Computed values

formula	space group	case	functional	remark	E$_{ads}$(H$_{2}$O) [eV]
orthorhombic barium zinc oxide (BaZnO$_{2}$)	Cmcm, #63	(010) surface plane	DFT (r2SCAN)	with the H2O split	-1.63
SrLa3MgAlO8	Amm2	(110) surface	DFT (r2SCAN)	with the H2O split	-1.89